optB88-vdW//rev-vdW-DF2 predicts that the cyclo[CH2CH2CH2CHCH](a) → cyclo[CH2CH2CHCHCH](a) + H(a) step on a NbSi2(10-12) slab with Si termination (remark: not checked against measurements) has an energy change of the surface reaction, each species adsorbed on its own of -0.02 eV.
r²SCAN+rVV10 predicts that the reaction Si-O + HF → Si-F + H-O of one molecule with one Si-O bond in fluorosilicate glass (SiOF) with 7% F (modelled as Si36F8O68) (at one 1.62 Å bond picked as typical, with the attacked Si bonded to 4 O, and the leaving O to 2 Si at an angle of 142° to the bond) (remark: this method missed its lab check on reaction energies; the glass is a bond-switching model) has a ΔE_rxn (vs. free molecule + empty glass, negative = favourable) of 0.02 eV.
RPBE//rev-vdW-DF2 predicts that the ligand-dissociation step Ru(cyclo[CCHCHCHCH])* ⟶ Ru* + cyclo[CCHCHCHCH]* at the Ru(10-15) surface (remark: this method puts whole depositions too far uphill) has an energy change of the surface reaction, each species adsorbed on its own of 0.13 eV.
PBE0-D3(BJ) on r²SCAN+rVV10 geometries predicts that the reaction Si-C + NH3 → Si-NH2 + H-C of one molecule with one Si-C bond in H-free a-SiO_xC_y with 9 at.% C (cell composition Si42C10O64) (local environment of one typical 1.97 Å bond: 3 O and 1 C around the attacked Si, 4 Si around the leaving C, whose remaining bonds make 100°, 110° and 111° with that bond) (remark: the same calculation in r2SCAN+rVV10 missed its lab check on reaction energies; the glass is a bond-switching model; other bonds change too) has a ΔE_rxn (vs. free molecule + empty glass, negative = favourable) of 0.29 eV.
r²SCAN+rVV10//rev-vdW-DF2 gives the reaction Ta(N(CH3)2)* → Ta* + N(CH3)2* on N-terminated ε-TaN(10-11) (remark: this method puts whole depositions too far uphill) an energy change of the surface reaction, each species adsorbed on its own of 0.47 eV.
RPBE//rev-vdW-DF2 predicts that the reaction ring-C6* → chain-C6* on Rh(211) (chain-C6: a chain of bare carbon atoms, ring-C6: a ring of bare carbon atoms) (remark: not checked against measurements) has an energy change of the surface reaction, each species adsorbed on its own of -1.24 eV.
rev-vdW-DF2//r²SCAN+rVV10 gives the etch step (*Si)2(*SiCl)Si• + ClF3(g) → (*Si)2(*SiCl)SiF + ClF2(g) (the dangling bond taking F from ClF3) on Si(100)-(2×1), with one Cl on each dimer atom (1.18 nm² cell) (remark: not checked against measurements; other bonds change too) a reaction energy ΔE_r (free reactants to adsorbed products, desorption excluded) of -5.69 eV.
optB88-vdW//rev-vdW-DF2 gives *HCO → *CO + *H over Mo(321) (remark: not checked against measurements) an energy change of the surface reaction, each species adsorbed on its own of -0.40 eV.
rev-vdW-DF2//r²SCAN+rVV10 predicts that the reaction NH2* + pyrrole → NC4H4* + NH3 on amorphous Si3N4 with 4.3 NH2 and 4.3 NH per nm² (1.16 nm² cell) (remark: not checked against measurements; its edge-sharing tetrahedra may be unusually reactive; one patch of a glass that a learned potential made; the slab has a lower form) has a reaction energy to the adsorbed products, relative to the separated reactants of -0.50 eV, a reaction energy including product desorption, relative to the separated reactants of -0.32 eV and an E_des of the gaseous product of 0.18 eV.
r²SCAN+rVV10//rev-vdW-DF2 gives cleavage of hydrogen from surface-bound CH3C(CH)OH, with CH3C(CH)O and H both staying adsorbed, on NiSi2(111) terminated by silicon (remark: not checked against measurements) an energy change of the surface reaction, each species adsorbed on its own of -0.79 eV.
rev-vdW-DF2 on r²SCAN+rVV10 geometries predicts that the reaction Al-O + H2O → Al-OH + H-O of one molecule with one Al-O bond in vitreous Al3O3N (single representative site, d(Al–O) = 1.72 Å, attacked Al coordination: 3 O + 1 N, leaving O coordination: 3 Al, ∠Al–O–Al = 109° and 144° to the breaking bond) (remark: the same calculation in r2SCAN+rVV10 missed its lab check on reaction energies; a learned potential made the glass; other bonds change too; the search is unsure in glasses with a metal; the attacked bond doesn't fully break; includes a lasting rearrangement of the glass) has a ΔE_rxn (vs. free molecule + empty glass, negative = favourable) of 1.08 eV.
RPBE//rev-vdW-DF2 gives cleavage of hydrogen from surface-bound CH2NH2, with CH2NH and H both staying adsorbed, on CoSi2(111) terminated by silicon (remark: not checked against measurements) an energy change of the surface reaction, each species adsorbed on its own of -0.28 eV.
r²SCAN+rVV10 gives the reaction [C5H4N]* + HfCl4 → Cl* + [C5H4N]HfCl3* at a full inhibitor layer of pyridine (bound by pyridine → C5H4N* + ½ H2; 4.7 per nm²), less one molecule per cell, on bare Cu(111) (1.48 nm² cell) (remark: not checked against measurements) a reaction energy to the adsorbed products, relative to the separated reactants of -0.17 eV.
HSE06-D3(BJ)//r²SCAN+rVV10 predicts that the reaction Ru(C6H6)(chd) → Ru(C6H6)* + chd (with further changes of bonds; Ru(C6H6)(chd) = (benzene)(1,3-cyclohexadiene)ruthenium) on amorphous SiO2 with 4.1 OH per nm² (1.45 nm² cell) (remark: not checked against measurements; one patch of a glass that a learned potential made; other bonds change too; the slab has a lower form) has a reaction energy including product desorption, relative to the separated reactants of 1.46 eV.
HSE06-D3(BJ)//r²SCAN+rVV10 gives the reaction MoF6 → MoF5* + F* on Cu2O(100) surface bearing 5.6 bridging OH groups per nm², representing the native oxide of copper (supercell area of 1.43 nm²) (remark: not checked against measurements) a reaction energy to the adsorbed products, relative to the separated reactants of -1.02 eV.
rev-vdW-DF2 predicts that the reaction C2H6* → C2H5* + H* on Pt(111) (remark: not checked against measurements) has an energy change of the surface reaction, each species adsorbed on its own of -0.20 eV.
HSE06-D3(BJ)//r²SCAN+rVV10 gives the reaction SiMe2(nBu)(NMe2) → SiMe2(nBu)* + NMe2* (SiMe2(nBu)(NMe2) = butyl(dimethylamino)dimethylsilane) on amorphous Al2O3 with 7.2 OH/nm² (supercell area of 2.22 nm²) (remark: not checked against measurements; one patch of a glass that a learned potential made; the slab has a lower form) a reaction energy to the adsorbed products, relative to the separated reactants of 0.00 eV.
r²SCAN+rVV10 gives the reaction B-O + NH3 → B-NH2 + H-O of one molecule with one B-O bond in BPSG (Si28B6P4O75 model, Si:B:P = 14:3:2) (single site picked for low TS energy, d(B–O) = 1.38 Å, attacked B coordination 3 O, leaving O coordination 1 B + 1 P, ∠B–O–P = 140°) (remark: this method missed its lab check on reaction energies; the glass is a bond-switching model; other bonds change too) a ΔE_rxn (vs. free molecule + empty glass, negative = favourable) of -0.13 eV.
HSE06-D3(BJ)//r²SCAN+rVV10 predicts that the reaction O-H* + O-SiH2(NEt2)* → (O)2SiH2* + HNEt2 (later ligand exchange; following O-H* + SiH2(NEt2)2 → O-SiH2(NEt2)* + HNEt2; the grafted Si is bonded to one O of the surface) on amorphous InGaZnO4 with 6.9 OH/nm² (surface supercell of 1.16 nm²) (remark: not checked against measurements; may be largely strain; one patch of a glass that a learned potential made) has a reaction energy to the separated products of 1.68 eV, a reaction energy with products still adsorbed of 0.68 eV and a desorption energy of the gas-phase product of 1.00 eV.
ωB97M-V//r²SCAN+rVV10 with a CCSD(T) cluster correction predicts that the reaction H* + H* → H2(g) (recombinative desorption; both atoms leave one Ge atom) with both atoms from the first of two neighbouring top atoms that aren't dimerised (GeH-H and GeH-H) on H-covered Si(001)-2×1, with its top layer of Ge (surface supercell of 2.36 nm²) (remark: not checked against measurements) has a reaction energy to the separated products of 1.15 eV and a reaction energy with products still adsorbed of 1.35 eV.
RPBE//r²SCAN+rVV10 gives the etch step *NbO + *Cl → NbOCl(g) (the Nb is an adatom, and takes Cl from the terrace) on Nb(110) with 0.8 Cl/nm² on the terrace (cell area 1.23 nm²) (remark: not checked against measurements; its electronic state is in doubt) a ΔE_rxn (to adsorbed products) of 0.24 eV and a reaction energy to the adsorbed product in its most stable configuration found of -0.10 eV.
HSE06-D3(BJ)//r²SCAN+rVV10 with a ωB97M-V cluster correction predicts that the reaction CH3* → CH2* + H* (decomposition of an adsorbed fragment; the group's H moves to a surface C atom that is two bonds from its site) at two neighbouring top atoms (C-CH3 and bare C) on otherwise H-covered diamond(111) (simulation cell of area 0.88 nm²) (remark: not checked against measurements) has a reaction energy of -0.01 eV.
optB88-vdW//r²SCAN+rVV10 gives the reaction MoF6 → MoF5* + F* at a full inhibitor layer of 3-hexyne (bound by hexyne → C6H9* + ½ H2; 2.8 per nm²) on bare TiN(100) (1.78 nm² cell) (remark: not checked against measurements; its electronic state is in doubt) a reaction energy to the adsorbed products, relative to the separated reactants of -3.24 eV.
rev-vdW-DF2 predicts that splitting of chemisorbed SiClF2 into adsorbed SiF2 and a chlorine adatom on Si-terminated WSi2(112) with the tetragonal structure (remark: not checked against measurements) has an energy change of the surface reaction, each species adsorbed on its own of -0.23 eV.
HSE06-D3(BJ)//r²SCAN+rVV10 with a ωB97M-V cluster correction predicts that the reaction Si-H* + MoOCl4 → Si-(MoOCl4·H)* on SiC (4H polytype, (0001) surface, one H bound to each top Si) (supercell area of 0.98 nm²) (remark: not checked against measurements; on the hexagonally stacked one of this polytype's two terraces) has a reaction energy to the adsorbed products, relative to the separated reactants of -0.83 eV.
optB88-vdW//r²SCAN+rVV10 predicts that the reaction MoO2Br2 → MoO2Br* + Br* on W native oxide, modeled as a-WO3 with 4.1 OH/nm² (supercell area of 1.46 nm²) (remark: not checked against measurements; a structure isn't fully relaxed; one patch of a glass that a learned potential made) has a reaction energy to the adsorbed products, relative to the separated reactants of -0.61 eV.
r²SCAN+rVV10//rev-vdW-DF2 gives the formation of SiH3SiH2SiH2* and H* from Si3H8* on the Ni/Si-terminated NiSi(111) slab at an initial coverage of 2.6 Si* per nm² (A = 1.16 nm²) (remark: not checked against measurements) an energy change of the surface reaction, each species adsorbed on its own of -0.97 eV.
RPBE//rev-vdW-DF2 gives the reaction Ta(C2H5)Br4* → TaBr4* + C2H5* on Al-terminated Al3Ta(110) (remark: this method puts whole depositions too far uphill) an energy change of the surface reaction, each species adsorbed on its own of -1.08 eV.
optB88-vdW//r²SCAN+rVV10 gives the reaction MeSH → SMe* + H* (by S-H scission; MeSH = methanethiol) on pristine W(110) (supercell area of 1.13 nm²) (remark: not checked against measurements) a reaction energy to the adsorbed products, relative to the separated reactants of -3.04 eV.
PBE0-D3(BJ) on r²SCAN+rVV10 geometries gives the reaction Si-H + H2O → Si-OH + H2 of one molecule with one Si-H bond in silicon-rich hydrogenated amorphous silicon nitride (SiN:H) with 13% H (modelled as Si52N56H16) (at one 1.49 Å bond picked as typical, with the attacked Si bonded to 1 H, 1 N and 2 Si, and the leaving H to 1 Si) (remark: the same calculation in r2SCAN+rVV10 missed its lab check on reaction energies; the glass is a bond-switching model) a reaction energy E_rxn (w.r.t. the isolated molecule and bare glass, by-product outgassed, negative if downhill) of -0.88 eV.
r²SCAN+rVV10//rev-vdW-DF2 gives the reaction Ni(PF3)4* → Ni(PF3)3* + PF3* on Al/Ni-terminated NiAl(110) precovered with 4.9 Al(CH3) per nm² (1.64 nm² cell) (remark: this method puts whole depositions too far uphill) an energy change of the surface reaction, each species adsorbed on its own of -1.27 eV.
optB88-vdW//rev-vdW-DF2 gives the reaction SiCl3F* → SiCl3* + F* on Si-terminated MnP-type RhSi(011) (axes b < a < c) (remark: not checked against measurements) an energy change of the surface reaction, each species adsorbed on its own of -1.10 eV.